formula, space group, system, functional, result
MgWH4, I41/amd, element: H, "PET-MAD, harmonic, on a structure that the potential relaxed and DFT didn't", "lowest optical phonon at Γ (negative if imaginary) by a learned potential 129 cm⁻¹; highest phonon at Γ without the LO shift by a learned potential 1631 cm⁻¹; lowest phonon among the waves that double the cell (negative if imaginary) by a learned potential 71 cm⁻¹; most imaginary phonon (negative, or 0 if there is none) by a learned potential 0 cm⁻¹; top of the phonon spectrum by a learned potential 1631 cm⁻¹; mean phonon frequency by a learned potential 865 cm⁻¹"
Cs3CuTiS4, "P2/c, No. 13", -, "a learned potential, harmonic, on a structure that the potential relaxed and DFT didn't", "lowest optical phonon at Γ (negative if imaginary) by a learned potential 20 cm⁻¹; highest phonon at Γ without the LO shift by a learned potential 450 cm⁻¹; lowest phonon among the waves that double the cell (negative if imaginary) by a learned potential 13 cm⁻¹; most imaginary phonon (negative, or 0 if there is none) by a learned potential 0 cm⁻¹; top of the phonon spectrum by a learned potential 467 cm⁻¹; mean phonon frequency by a learned potential 162 cm⁻¹"
LiTa3Au2H4, "P4/mmm, No. 123", element: H, "a learned potential, harmonic, on a structure that the potential relaxed and DFT didn't", "lowest optical phonon at Γ (negative if imaginary) by a learned potential 50 cm⁻¹; highest phonon at Γ without the LO shift by a learned potential 1373 cm⁻¹; lowest phonon among the waves that double the cell (negative if imaginary) by a learned potential 30 cm⁻¹; most imaginary phonon (negative, or 0 if there is none) by a learned potential 0 cm⁻¹; top of the phonon spectrum by a learned potential 1416 cm⁻¹; mean phonon frequency by a learned potential 603 cm⁻¹"
LaPrCu2, Fm-3m, -, "a learned potential, harmonic, on a structure that the potential relaxed and DFT didn't", "lowest optical phonon at Γ (negative if imaginary) by a learned potential 75 cm⁻¹; highest phonon at Γ without the LO shift by a learned potential 124 cm⁻¹; lowest phonon among the waves that double the cell (negative if imaginary) by a learned potential -19 cm⁻¹; most imaginary phonon (negative, or 0 if there is none) by a learned potential -19 cm⁻¹; top of the phonon spectrum by a learned potential 124 cm⁻¹"
Ca3MgGe5O14, "P321, No. 150", -, "a learned potential, harmonic, on a structure that the potential relaxed and DFT didn't", "lowest optical phonon at Γ (negative if imaginary) by a learned potential 74 cm⁻¹; highest phonon at Γ without the LO shift by a learned potential 871 cm⁻¹; lowest phonon among the waves that double the cell (negative if imaginary) by a learned potential 56 cm⁻¹; most imaginary phonon (negative, or 0 if there is none) by a learned potential 0 cm⁻¹; top of the phonon spectrum by a learned potential 921 cm⁻¹; mean phonon frequency by a learned potential 400 cm⁻¹"
α-Se2Br2, -, -, "PET-MAD, harmonic (on a structure that the potential relaxed and DFT didn't)", "lowest optical phonon at Γ (negative if imaginary) by a learned potential 11 cm⁻¹; highest phonon at Γ without the LO shift by a learned potential 307 cm⁻¹; lowest phonon among the waves that double the cell (negative if imaginary) by a learned potential -18 cm⁻¹; most imaginary phonon (negative, or 0 if there is none) by a learned potential -18 cm⁻¹; top of the phonon spectrum by a learned potential 307 cm⁻¹"
HfHgBi, "P4/nmm, No. 129", -, "PET-MAD, harmonic, on a structure that the potential relaxed and DFT didn't", "lowest optical phonon at Γ (negative if imaginary) by a learned potential 43 cm⁻¹; highest phonon at Γ without the LO shift by a learned potential 133 cm⁻¹; lowest phonon among the waves that double the cell (negative if imaginary) by a learned potential 20 cm⁻¹; most imaginary phonon (negative, or 0 if there is none) by a learned potential 0 cm⁻¹; top of the phonon spectrum by a learned potential 136 cm⁻¹; mean phonon frequency by a learned potential 80 cm⁻¹"
Li2MoAgB4, "P-6m2, No. 187", -, "PET-MAD, harmonic (on a structure that the potential relaxed and DFT didn't)", "lowest optical phonon at Γ (negative if imaginary) by a learned potential 44 cm⁻¹; highest phonon at Γ without the LO shift by a learned potential 852 cm⁻¹; lowest phonon among the waves that double the cell (negative if imaginary) by a learned potential 28 cm⁻¹; most imaginary phonon (negative, or 0 if there is none) by a learned potential 0 cm⁻¹; top of the phonon spectrum by a learned potential 926 cm⁻¹; mean phonon frequency by a learned potential 452 cm⁻¹"
RbLa2CuTeS3, "Cmcm, No. 63", element: Cu, "a learned potential, harmonic, on a structure that the potential relaxed and DFT didn't", "lowest optical phonon at Γ (negative if imaginary) by a learned potential 37 cm⁻¹; highest phonon at Γ without the LO shift by a learned potential 333 cm⁻¹; lowest phonon among the waves that double the cell (negative if imaginary) by a learned potential 23 cm⁻¹; most imaginary phonon (negative, or 0 if there is none) by a learned potential 0 cm⁻¹; top of the phonon spectrum by a learned potential 341 cm⁻¹; mean phonon frequency by a learned potential 144 cm⁻¹"
ZrTa2H6, I4/mmm, element: H, "a learned potential, harmonic, on a structure that the potential relaxed and DFT didn't", "lowest optical phonon at Γ (negative if imaginary) by a learned potential 110 cm⁻¹; highest phonon at Γ without the LO shift by a learned potential 1439 cm⁻¹; lowest phonon among the waves that double the cell (negative if imaginary) by a learned potential 47 cm⁻¹; most imaginary phonon (negative, or 0 if there is none) by a learned potential 0 cm⁻¹; top of the phonon spectrum by a learned potential 1468 cm⁻¹; mean phonon frequency by a learned potential 902 cm⁻¹"
La4Pt3, "I-43d, No. 220", -, "PET-MAD, harmonic, on a structure that the potential relaxed and DFT didn't", "lowest optical phonon at Γ (negative if imaginary) by a learned potential 26 cm⁻¹; highest phonon at Γ without the LO shift by a learned potential 125 cm⁻¹; lowest phonon among the waves that double the cell (negative if imaginary) by a learned potential 8 cm⁻¹; most imaginary phonon (negative, or 0 if there is none) by a learned potential 0 cm⁻¹; top of the phonon spectrum by a learned potential 127 cm⁻¹; mean phonon frequency by a learned potential 69 cm⁻¹"
Li5Hg3, "P63/mcm, No. 193", -, "a learned potential, harmonic, on a structure that the potential relaxed and DFT didn't", "lowest optical phonon at Γ (negative if imaginary) by a learned potential 33 cm⁻¹; highest phonon at Γ without the LO shift by a learned potential 450 cm⁻¹; lowest phonon among the waves that double the cell (negative if imaginary) by a learned potential 22 cm⁻¹; most imaginary phonon (negative, or 0 if there is none) by a learned potential 0 cm⁻¹; top of the phonon spectrum by a learned potential 450 cm⁻¹; mean phonon frequency by a learned potential 192 cm⁻¹"
CaLaN2H, "R3m, No. 160", -, "a learned potential, harmonic, on a structure that the potential relaxed and DFT didn't", "lowest optical phonon at Γ (negative if imaginary) by a learned potential 129 cm⁻¹; highest phonon at Γ without the LO shift by a learned potential 3275 cm⁻¹; lowest phonon among the waves that double the cell (negative if imaginary) by a learned potential 66 cm⁻¹; most imaginary phonon (negative, or 0 if there is none) by a learned potential 0 cm⁻¹; top of the phonon spectrum by a learned potential 3276 cm⁻¹; mean phonon frequency by a learned potential 529 cm⁻¹"
LiWH4, "I41/amd, No. 141", element: H, "PET-MAD, harmonic, on a structure that the potential relaxed and DFT didn't", "lowest optical phonon at Γ (negative if imaginary) by a learned potential 131 cm⁻¹; highest phonon at Γ without the LO shift by a learned potential 1702 cm⁻¹; lowest phonon among the waves that double the cell (negative if imaginary) by a learned potential 85 cm⁻¹; most imaginary phonon (negative, or 0 if there is none) by a learned potential 0 cm⁻¹; top of the phonon spectrum by a learned potential 1702 cm⁻¹; mean phonon frequency by a learned potential 898 cm⁻¹"
SrPdN, "P42/mmc, No. 131", -, "PET-MAD, harmonic, on a structure that the potential relaxed and DFT didn't", "lowest optical phonon at Γ (negative if imaginary) by a learned potential 86 cm⁻¹; highest phonon at Γ without the LO shift by a learned potential 749 cm⁻¹; lowest phonon among the waves that double the cell (negative if imaginary) by a learned potential 45 cm⁻¹; most imaginary phonon (negative, or 0 if there is none) by a learned potential 0 cm⁻¹; top of the phonon spectrum by a learned potential 752 cm⁻¹; mean phonon frequency by a learned potential 250 cm⁻¹"
La2Au6Si3, "P-62m, No. 189", element: La, "PET-MAD, harmonic (on a structure that the potential relaxed and DFT didn't)", "lowest optical phonon at Γ (negative if imaginary) by a learned potential 51 cm⁻¹; highest phonon at Γ without the LO shift by a learned potential 317 cm⁻¹; lowest phonon among the waves that double the cell (negative if imaginary) by a learned potential 32 cm⁻¹; most imaginary phonon (negative, or 0 if there is none) by a learned potential 0 cm⁻¹; top of the phonon spectrum by a learned potential 342 cm⁻¹; mean phonon frequency by a learned potential 135 cm⁻¹"
LaRhO3, "Pnma, No. 62", -, "a learned potential, harmonic, on a structure that the potential relaxed and DFT didn't", "lowest optical phonon at Γ (negative if imaginary) by a learned potential 91 cm⁻¹; highest phonon at Γ without the LO shift by a learned potential 671 cm⁻¹; lowest phonon among the waves that double the cell (negative if imaginary) by a learned potential 57 cm⁻¹; most imaginary phonon (negative, or 0 if there is none) by a learned potential 0 cm⁻¹; top of the phonon spectrum by a learned potential 683 cm⁻¹; mean phonon frequency by a learned potential 340 cm⁻¹"
CaAg2As2, "I4/mmm, No. 139", element: Ca, "a learned potential, harmonic, on a structure that the potential relaxed and DFT didn't", "lowest optical phonon at Γ (negative if imaginary) by a learned potential 36 cm⁻¹; highest phonon at Γ without the LO shift by a learned potential 222 cm⁻¹; lowest phonon among the waves that double the cell (negative if imaginary) by a learned potential -7 cm⁻¹; most imaginary phonon (negative, or 0 if there is none) by a learned potential -25 cm⁻¹; top of the phonon spectrum by a learned potential 222 cm⁻¹"
NaUVO6, "Cmcm, No. 63", -, "PET-OMat, harmonic, on a structure that the potential relaxed and DFT didn't", "lowest optical phonon at Γ (negative if imaginary) by a learned potential 56 cm⁻¹; highest phonon at Γ without the LO shift by a learned potential 993 cm⁻¹; lowest phonon among the waves that double the cell (negative if imaginary) by a learned potential 15 cm⁻¹; most imaginary phonon (negative, or 0 if there is none) by a learned potential 0 cm⁻¹; top of the phonon spectrum by a learned potential 997 cm⁻¹; mean phonon frequency by a learned potential 336 cm⁻¹"
Cd2Pb3, "I4/mmm, No. 139", -, "a learned potential, harmonic, on a structure that the potential relaxed and DFT didn't", "lowest optical phonon at Γ (negative if imaginary) by a learned potential 22 cm⁻¹; highest phonon at Γ without the LO shift by a learned potential 105 cm⁻¹; lowest phonon among the waves that double the cell (negative if imaginary) by a learned potential 9 cm⁻¹; most imaginary phonon (negative, or 0 if there is none) by a learned potential 0 cm⁻¹; top of the phonon spectrum by a learned potential 108 cm⁻¹; mean phonon frequency by a learned potential 56 cm⁻¹"
Cs2PtO, "P4/mmm, No. 123", -, "PET-MAD, harmonic (on a structure that the potential relaxed and DFT didn't)", "lowest optical phonon at Γ (negative if imaginary) by a learned potential 25 cm⁻¹; highest phonon at Γ without the LO shift by a learned potential 707 cm⁻¹; lowest phonon among the waves that double the cell (negative if imaginary) by a learned potential 13 cm⁻¹; most imaginary phonon (negative, or 0 if there is none) by a learned potential 0 cm⁻¹; top of the phonon spectrum by a learned potential 733 cm⁻¹; mean phonon frequency by a learned potential 130 cm⁻¹"
RuO3, "Pm-3m, No. 221", -, "a learned potential, harmonic, on a structure that the potential relaxed and DFT didn't", "lowest optical phonon at Γ (negative if imaginary) by a learned potential 238 cm⁻¹; highest phonon at Γ without the LO shift by a learned potential 678 cm⁻¹; lowest phonon among the waves that double the cell (negative if imaginary) by a learned potential -87 cm⁻¹; most imaginary phonon (negative, or 0 if there is none) by a learned potential -87 cm⁻¹; top of the phonon spectrum by a learned potential 853 cm⁻¹"
Rb2Te9, "C2, No. 5", -, "a learned potential, harmonic, on a structure that the potential relaxed and DFT didn't", "lowest optical phonon at Γ (negative if imaginary) by a learned potential 22 cm⁻¹; highest phonon at Γ without the LO shift by a learned potential 157 cm⁻¹; lowest phonon among the waves that double the cell (negative if imaginary) by a learned potential 11 cm⁻¹; most imaginary phonon (negative, or 0 if there is none) by a learned potential 0 cm⁻¹; top of the phonon spectrum by a learned potential 167 cm⁻¹; mean phonon frequency by a learned potential 82 cm⁻¹"
KCuHg2S3, "Cc, No. 9", element: K, "a learned potential, harmonic, on a structure that the potential relaxed and DFT didn't", "lowest optical phonon at Γ (negative if imaginary) by a learned potential 29 cm⁻¹; highest phonon at Γ without the LO shift by a learned potential 365 cm⁻¹; lowest phonon among the waves that double the cell (negative if imaginary) by a learned potential 24 cm⁻¹; most imaginary phonon (negative, or 0 if there is none) by a learned potential 0 cm⁻¹; top of the phonon spectrum by a learned potential 372 cm⁻¹; mean phonon frequency by a learned potential 153 cm⁻¹"
CaAg2Tl, "Pmma, No. 51", -, "PET-MAD, harmonic, on a structure that the potential relaxed and DFT didn't", "lowest optical phonon at Γ (negative if imaginary) by a learned potential 37 cm⁻¹; highest phonon at Γ without the LO shift by a learned potential 181 cm⁻¹; lowest phonon among the waves that double the cell (negative if imaginary) by a learned potential 26 cm⁻¹; most imaginary phonon (negative, or 0 if there is none) by a learned potential 0 cm⁻¹; top of the phonon spectrum by a learned potential 197 cm⁻¹; mean phonon frequency by a learned potential 97 cm⁻¹"
AgPb2InS4, C2/m, -, "PET-MAD, harmonic (on a structure that the potential relaxed and DFT didn't)", "lowest optical phonon at Γ (negative if imaginary) by a learned potential 33 cm⁻¹; highest phonon at Γ without the LO shift by a learned potential 264 cm⁻¹; lowest phonon among the waves that double the cell (negative if imaginary) by a learned potential -16 cm⁻¹; most imaginary phonon (negative, or 0 if there is none) by a learned potential -16 cm⁻¹; top of the phonon spectrum by a learned potential 266 cm⁻¹"
GeOs2Se2S, "P21, No. 4", element: Ge, "a learned potential, harmonic, on a structure that the potential relaxed and DFT didn't", "lowest optical phonon at Γ (negative if imaginary) by a learned potential 111 cm⁻¹; highest phonon at Γ without the LO shift by a learned potential 358 cm⁻¹; lowest phonon among the waves that double the cell (negative if imaginary) by a learned potential 74 cm⁻¹; most imaginary phonon (negative, or 0 if there is none) by a learned potential 0 cm⁻¹; top of the phonon spectrum by a learned potential 360 cm⁻¹; mean phonon frequency by a learned potential 221 cm⁻¹"
SrPd2H3, "Immm, No. 71", -, "a learned potential, harmonic, on a structure that the potential relaxed and DFT didn't", "lowest optical phonon at Γ (negative if imaginary) by a learned potential 109 cm⁻¹; highest phonon at Γ without the LO shift by a learned potential 1070 cm⁻¹; lowest phonon among the waves that double the cell (negative if imaginary) by a learned potential 45 cm⁻¹; most imaginary phonon (negative, or 0 if there is none) by a learned potential 0 cm⁻¹; top of the phonon spectrum by a learned potential 1139 cm⁻¹; mean phonon frequency by a learned potential 409 cm⁻¹"
HfZrN, "Cmmm, No. 65", -, "a learned potential, harmonic, on a structure that the potential relaxed and DFT didn't", "lowest optical phonon at Γ (negative if imaginary) by a learned potential 36 cm⁻¹; highest phonon at Γ without the LO shift by a learned potential 571 cm⁻¹; lowest phonon among the waves that double the cell (negative if imaginary) by a learned potential 79 cm⁻¹; most imaginary phonon (negative, or 0 if there is none) by a learned potential 0 cm⁻¹; top of the phonon spectrum by a learned potential 571 cm⁻¹; mean phonon frequency by a learned potential 279 cm⁻¹"
KAg2P4, "I4/mmm, No. 139", element: K, "a learned potential, harmonic, on a structure that the potential relaxed and DFT didn't", "lowest optical phonon at Γ (negative if imaginary) by a learned potential 58 cm⁻¹; highest phonon at Γ without the LO shift by a learned potential 506 cm⁻¹; lowest phonon among the waves that double the cell (negative if imaginary) by a learned potential 46 cm⁻¹; most imaginary phonon (negative, or 0 if there is none) by a learned potential 0 cm⁻¹; top of the phonon spectrum by a learned potential 506 cm⁻¹; mean phonon frequency by a learned potential 202 cm⁻¹"
Na4Al3BS8, "P-4, No. 81", -, "a learned potential, harmonic, on a structure that the potential relaxed and DFT didn't", lowest optical phonon at Γ (negative if imaginary) by a learned potential 19 cm⁻¹; highest phonon at Γ without the LO shift by a learned potential 635 cm⁻¹; lowest phonon among the waves that double the cell (negative if imaginary) by a learned potential -12 cm⁻¹; top of the phonon spectrum by a learned potential 662 cm⁻¹
LaCoBe2, "R-3m, No. 166", -, "PET-MAD, harmonic (on a structure that the potential relaxed and DFT didn't)", lowest optical phonon at Γ (negative if imaginary) by a learned potential 59 cm⁻¹; highest phonon at Γ without the LO shift by a learned potential 527 cm⁻¹; lowest phonon among the waves that double the cell (negative if imaginary) by a learned potential -8 cm⁻¹; top of the phonon spectrum by a learned potential 527 cm⁻¹